Simulation summary

When (001)-oriented polar orthorhombic Hf₀.₅Zr₀.₅O₂ (space group Pca2_1) between short-circuited titanium-terminated TiN(111) electrodes (8 cation planes thick, ordered alloy, rock-salt TiN strained to fit the film, abrupt single-domain model, polarization counted from cubic fluorite, polarized from bottom to top, with one O vacancy between cation planes 2 and 3 from the bottom, on a site that is threefold in the bulk, one per 79 Å², neutral cell, planes counted from the interface that the polarization points away from) is calculated with r2SCAN+rVV10 (remark: not checked against measurements; the film became distorted at an interface), the defect-induced band shift in cation layer 1 with respect to the Fermi level is 0.00 eV, the defect-induced band shift in cation layer 2 with respect to the Fermi level is 0.03 eV, the defect-induced band shift in cation layer 3 with respect to the Fermi level is 0.09 eV, the defect-induced band shift in cation layer 4 with respect to the Fermi level is 0.06 eV, the defect-induced band shift in cation layer 5 with respect to the Fermi level is 0.03 eV and the defect-induced band shift in cation layer 6 with respect to the Fermi level is 0.01 eV. When the short-circuited Ru(0001)/Pca2_1-ZrO₂(111)/Ru(0001) heterostructure (6 cation planes thick, hcp Ru strained to fit the film, abrupt single-domain model, polarization counted from cubic fluorite, polarized from bottom to top, with one O vacancy just under cation plane 3 from the bottom (by its place in the cubic fluorite), on a site that is fourfold in the bulk, one per 46 Å², neutral cell, planes counted from the interface that the polarization points away from) is calculated with r2SCAN+rVV10 (remark: not checked against measurements), the defect-induced band shift in cation layer 1 with respect to the Fermi level is -0.04 eV, the defect-induced band shift in cation layer 2 with respect to the Fermi level is -0.06 eV, the defect-induced band shift in cation layer 3 with respect to the Fermi level is 0.06 eV, the defect-induced band shift in cation layer 4 with respect to the Fermi level is -0.11 eV, the defect-induced band shift in cation layer 5 with respect to the Fermi level is -0.06 eV and the defect-induced band shift in cation layer 6 with respect to the Fermi level is -0.01 eV. We ran r2SCAN+rVV10 on the short-circuited W(110)/Pca2_1-HfO₂(001)/W(110) heterostructure (8 cation planes thick, bcc W strained to fit the film, abrupt single-domain model, polarization counted from cubic fluorite, polarized from bottom to top, with one O moved from the film's outermost layer into the electrode at the bottom interface, one per 79 Å², neutral cell, planes counted from the interface that the polarization points away from) (remark: not checked against measurements) and found that its defect-induced band shift in cation layer 1 with respect to the Fermi level is 0.05 eV, its defect-induced band shift in cation layer 2 with respect to the Fermi level is -0.22 eV, its defect-induced band shift in cation layer 3 with respect to the Fermi level is -0.19 eV, its defect-induced band shift in cation layer 4 with respect to the Fermi level is -0.14 eV, its defect-induced band shift in cation layer 5 with respect to the Fermi level is -0.10 eV and its defect-induced band shift in cation layer 6 with respect to the Fermi level is -0.07 eV.